Q: What does DFT-r2SCAN give for In4GaAlP6 [P3m1]?
A: The harmonic mean of the directional hole effective masses is 0.256 m_e.

Q: What does DFT-r2SCAN give for Sn₃Si₅ [I-42m]?
A: The min. optical phonon freq. at Γ (imag. as negative) is 81.69 cm⁻¹.